Simulation summary

formula  system  theory  C-H bond length in the transition state (breaking bond) [Å]  absolute value of the transition-state imaginary frequency, frozen slab [cm^-1]  Q_ads^TS (Bader, net) [e]  ΔE_ZPE‡ for the forward reaction [eV]
reaction dmbd* → CH3C(CH)C(CH2)CH3* + H* on Ru(10-15)  dmbd: 2,3-dimethylbutadiene  rev-vdW-DF2  1.75  821  -0.48  -0.17